Computed values

Formula  Space group  Functional  Result
Au5Mg4Pd  P4/mmm  r2SCAN  plasma frequency 7.23 eV; rms Fermi velocity 10.7 ×10⁵ m/s; resistivity times mean free path 10.7 ×10⁻¹⁶ Ω m²; lowest plasma frequency 7.15 eV; highest plasma frequency 7.39 eV; resistivity times mean free path along best axis 10.5 ×10⁻¹⁶ Ω m²
As2Ni2PaTh  P-3m1  r2SCAN  electrons per atom (filled shells, Th 6d) 2.9; band centre from the Fermi level (filled shells, Th 6d) -2.75 eV; electrons per atom (filled shells, Th 5f) 0.5; band centre from the Fermi level (filled shells, Th 5f) -2.13 eV; electrons per atom (filled shells, Pa 6d) 3.4; band centre from the Fermi level (filled shells, Pa 6d) -2.93 eV
Y2RhAl3  P63/mmc  r2SCAN  states at the Fermi level 0.54 per eV per atom
Ca6CeTe8  Fm-3m  r2SCAN+rVV10  nearest neighbours (Ce–Te) 3.10 Å; nearest neighbours (Ca–Te) 3.16 Å
K2NiP2O6  R-3m  r2SCAN+U  field gradient Vzz (K) 1.89 ×10²¹ V/m²; field gradient's asymmetry (K) 0.00; quadrupole coupling size (K) 2.76 MHz; highest NQR line (K) 1.38 MHz; field gradient Vzz (Ni) 0.059 ×10²¹ V/m²; field gradient's asymmetry (Ni) 0.00
MnTa4S8  P63/mmc  r2SCAN  mean Bader basin volume (Mn) 11.0 Å³; mean Bader basin volume (Ta) 13.0 Å³; mean Bader basin volume (S) 22.5 Å³
Mg4MnSe5  Cm  r2SCAN+rVV10  mean Bader charge (Mg) 1.65 e; mean Bader charge (Mn) 1.14 e; mean Bader charge (Se) -1.55 e
CNbPV  P-6m2  r2SCAN  formation energy -0.81 eV/atom
Au9Bi2Ca  P63/mmc  r2SCAN  electrons per atom (filled shells, Au 5d) 9.8; band centre from the Fermi level (filled shells, Au 5d) -4.39 eV; electrons per atom (filled shells, Bi 6s) 2.0; band centre from the Fermi level (filled shells, Bi 6s) -10.86 eV; electrons per atom (filled shells, Bi 6p) 3.3; band centre from the Fermi level (filled shells, Bi 6p) -3.14 eV
CaCl3FRb2  Immm  r2SCAN  r2SCAN gap without the coupling 5.91 eV
AlInN2V4  P-6m2  r2SCAN  resistivity times mean free path along worst axis 60.6 ×10⁻¹⁶ Ω m²
FeO4Ta  Pbcn  r2SCAN  mean spins with what they induce (Fe) 4.85 μB